Calculated properties

isolated slab with 6 metal-atom layers built from bulk P42/nmc Hf$_{0.5}$Zr$_{0.5}$O$_2$ in the (110) orientation, indexed on a 3.6 × 3.6 × 5.2 Å cell, Hf and Zr in alternate planes, in-plane lattice relaxed, with areas as cut, bare
functional: HSE06 on r²SCAN+rVV10 geometries
remark: not checked against measurements; the k-mesh can miss a band edge
E$_{vac}$ − E$_{CBM}$(bulk) averaged over both faces: 3.06 eV

M-phase (P21/c) HfO$_2$ (010) film with 4 layers of metal ions and vacuum on both sides, pristine surface
functional: one-shot HSE06 on r²SCAN+rVV10 orbitals and geometries
remark: not checked against measurements; it may have no barrier to the lower form; only metastable; the k-mesh can miss a band edge
E$_{vac}$ − E$_{CBM}$(bulk) averaged over both faces: 3.12 eV

unsupported (011) nanosheet comprising 12 cationic layers of antipolar Pbca-ZrO$_2$, indices based on a 10.1 × 5.3 × 5.1 Å unit cell, bare surfaces
functional: r²SCAN+rVV10
remark: not checked against measurements; the k-mesh can miss a band edge
E$_{vac}$ − E$_{CBM}$(bulk) averaged over both faces: 2.49 eV